## pristine TiN(100), MoCl5 adsorbed on a full inhibitor layer of ethanethiol (bound by EtSH → C2H5S* + ½ H2; 5.0 per nm²), less one molecule per cell,, 1.78 nm² cell, gas at 10 Pa
transition-state theory on optB88-vdW//r²SCAN+rVV10 results
remark: not checked against measurements; with estimated vibrations
log10 of the equilibrium site occupancy (fraction of sites) by the intact molecule at 400 °C, neglecting reactions: 0.0

## clean tungsten (110) surface, reaction [C3H5O]* + MoCl5 → Cl* + [C3H5O]MoCl4 at a full inhibitor layer of acetone (bound by acetone → C3H5O* + ½ H2; 4.7 per nm²), 1.48 nm² cell
rev-vdW-DF2//r²SCAN+rVV10 results
remark: not checked against measurements; the top may be a constrained point on the way into the layer
transition-state energy relative to the separated reactants: -0.20 eV

## amorphous HfO2 with 6.7×10¹⁴ OH/cm², reaction O-H* + HfCpCl3 → O-HfCl3* + CpH (HfCpCl3 = trichloro(cyclopentadienyl)hafnium) at a full inhibitor layer of acetic acid (bound by AcOH + OH* → C2H3O2* + H2O; 6.7 per nm²), less one molecule per cell,, 1.19 nm² cell
HSE06-D3(BJ)//r²SCAN+rVV10 results
remark: not checked against measurements; a lower path may exist; a surface atom is drawn up, over an unknown barrier; an unconfirmed saddle; one patch of a glass that a learned potential made; the top may be a constrained point on the way into the layer
transition-state energy relative to the separated reactants: 0.70 eV
energy barrier with respect to the adsorbed state: 1.98 eV
shift of the transition-state energy by the inhibitor, inhibited less uninhibited surface, each at its best site: 2.01 eV

## methylated a-SiO2 (SiOCH model) with 2.8 Si-CH3 and 1.4 OH per nm², reaction CCTBA → Co2(CO)5(C6H10)* + CO (CCTBA = dicobalt hexacarbonyl tert-butylacetylene), 1.45 nm² cell, gas at 10 Pa
transition-state theory on ωB97M-V//r²SCAN+rVV10 results
remark: r2SCAN+rVV10 missed its lab check on sticking probabilities; from a constrained structure, not a true saddle; its electronic state is in doubt; one patch of a glass that a learned potential made; the slab may have a lower form; with estimated vibrations
log₁₀ of the net reaction rate per surface site (s⁻¹) at 150 °C, side reactions ignored: -10.1
log₁₀ of the net reaction rate per surface site (s⁻¹) at 250 °C, side reactions ignored: -8.8
log₁₀ of the net reaction rate per surface site (s⁻¹) at 350 °C, side reactions ignored: -7.9
log₁₀ of the net reaction rate per surface site (s⁻¹) at 450 °C, side reactions ignored: -7.2

## bare Ru(0001), reaction [C8H20NSi]* + Hf(NMe2)4 → NMe2* + [C8H20NSi]Hf(NMe2)3* (Hf(NMe2)4 = tetrakis(dimethylamido)hafnium) at a full inhibitor layer of butyl(dimethylamino)dimethylsilane (bound by SiMe2(nBu)(NMe2) → SiC8H20N* + ½ H2; 1.9 per nm²), less one molecule per cell,, 1.57 nm² cell
optB88-vdW//r²SCAN+rVV10 results
remark: not checked against measurements; from a constrained structure, not a true saddle
transition-state energy relative to the separated reactants: 0.26 eV
energy barrier with respect to the adsorbed state: 2.25 eV

## clean copper (111) surface, bis(hexafluoroacetylacetonato)copper adsorbed on a full inhibitor layer of aniline (bound by aniline → C6H6N* + ½ H2; 5.4 per nm²), 1.48 nm² cell, gas at 10 Pa
transition-state theory on optB88-vdW//r²SCAN+rVV10 results
remark: not checked against measurements; crowded by its periodic images; with estimated vibrations
log10 of the equilibrium site occupancy (fraction of sites) by the intact molecule at 250 °C, neglecting reactions: -2.1